DFT results

A Zn atom (bonded to 3 O and 1 H; to 4 O without the defect; 1.73 Å from the defect) at interstitial H (charge -1; as H on metal; nearest metals Zn at 1.7 Å, Zn at 1.7 Å, Zn at 2.6 Å, Zn at 2.8 Å and Zn at 3.3 Å) in am-InGaZnO4 was studied in LAK on r2SCAN geometries (remark: such values missed their lab check; a learned potential made the glass; usually not the lowest form at this charge; includes a lasting rearrangement of the glass), where its C_Q(⁶⁷Zn) equals 23.8 MHz.